Simulation summary

* rock-salt PbSe (Fm-3m): PBE0 calculated band gap 1.29 eV [lab value: band gap 0.28 eV (cubic, direct)]
* Ni6GeSi5 (Pm): PBE D(E) averaged from about 0.4 eV below to about 0.4 eV above EF 0.296 states/eV per atom
* titanium tin selenide TiSnSe4 (C2/m), atomically thin sheet, layer count 1: PBE+D3(BJ) D(E) averaged from about 0.2 eV below to about 0.2 eV above EF 0.207 states/eV per atom
* NbS (P-3m1), neutral S vacancy, 36-atom cell, Nb-rich: r2SCAN defect formation enthalpy ΔHf 0.83 eV
* I-aurous bromide (I41/amd): PET-MAD-S 1.6+D3(BJ) (machine-learned potential) E_f -0.23 eV atom⁻¹ [lab value: AuBr (phase not stated): formation enthalpy -14 kJ/mol (298 K)]
* yttrium scandium indium nitride YSc2InN4 (P2/m), neutral Y_{In}, 32-atom supercell: HSE06 calculated width of the largest electronic gap close to EF 1.681 eV, calculated E_gap (HOMO-LUMO) 1.681 eV
* Ga3As2Sb (Imm2): PBE0@PBE calculated minimum vertical band gap 1.334 eV
* intermetallic FePtPd2Ni4 (P4mm), neutral Fe_{Ni} (next to 4 Ni, 4 Pd and 4 Pt), supercell size: 32 atoms, reference: pure elements: r2SCAN defect formation enthalpy ΔHf -0.41 eV
* B2 CoFe (Pm-3m): PBE maximum local spin moment 2.763 Bohr magnetons [lab value: ordered moment 3 μB (CuZn type, for Fe, ordered state)]
* Ni3In2S2 (R-3m), Ga substituting for In (6-fold site), 1 in 8: PBE cell length a 5.438 Å, c 13.46 Å, ⟨dNN⟩ (dopant site, 6-fold coordination) 2.644 Å, change in average atomic volume -1.315 %
* yttrium scandium nitride YSc2N3 (Immm): PET-MAD-S 1.6 (machine-learned potential) modulus of rigidity (Hill average) 142.0 GPa, VRH Young's modulus 334.0 GPa, Poisson's ratio νH in the Hill approximation 0.176, isotropic aggregate VP 8.585 km/s, aggregate shear-wave velocity VS 5.381 km/s, Debye temperature from elastic constants 760.9 K
* IrNi3Ge2Si2 (Pm): LDA (remark: doubtful: it includes the strain energy of another functional's geometry) E_f -0.47 eV atom⁻¹
* Ni3Fe, (111) film, about 8 Å thick, with Pt for the outermost Ni: PBEsol (remark: doubtful) magnetic moment 0.26 μB per atom
* aluminum indium fluoride AlIn2F9 (P-3m1): PBEsol electron effective mass 0.48 m₀
* platinum palladium silicide PtPdSi (I-4m2): PBEsol bulk modulus K 208 GPa
* tantalum(III) nitride (TaN) (P63/mmc), (10-10) face, film thickness 10.0 Å: vdW-DF-C09 calculated band gap 0.00 eV [lab value: bulk TaN (ε, hexagonal, P-62m): band gap 0 eV (a metal, no gap)]